Y$_{2}$Sc$_{6}$Sb$_{3}$As$_{5}$ (Imm2, #44) by SevenNet-l3i5 (machine-learned potential) -> compression modulus 71 GPa
Ta$_{4}$VRe$_{6}$Si (Amm2, #38) by PBEsol -> average volume per atom 15.2 A^3/atom
Ta$_{3}$TiC$_{4}$, slab cut parallel to the (11$\bar{2}$0) plane, about 8 Å thick ({110} on the underlying cubic axes), with W for the outermost Ta by EV93 -> work function 3.88 eV
Cd3ZnSe3Te (Cm), (010) surface, 6.4 Å film by r2SCAN+rVV10 -> VBM depth below vacuum 5.95 eV
NiAg$_{2}$Zn$_{5}$ (I4/mmm, #139) by MACE-MPA-0 (machine-learned potential) (remark: doubtful: it relaxed to a cell whose proportions differ from the given one's by over 8%) -> compression modulus 92 GPa
TlHgAsS$_{3}$ (Cmce, #64), Ga$_\text{Hg}$ defect, 1 in 4 by HSE06 -> computed largest E$_{g}$ near the Fermi energy 1.492 eV, computed E$_{LUMO}$ − E$_{HOMO}$ 0.000 eV
MnAlSi (I4mm, #107) by HSE06 -> computed minimum vertical band gap 2.334 eV
Sr5AgZn4 (P4/mmm) by PBEsol -> unit-cell parameter a 3.798 Å, c-axis lattice parameter 19.44 Å, mass density 4.781 g cm⁻³, avg. NN distance r$_{NN}$ 3.313 Å, shortest interatomic distance d$_{min}$ 3.312 Å